## CaScCu2Ge2 (space group P-3m1)
PBEsol results
volume: 17.7 Å³ per atom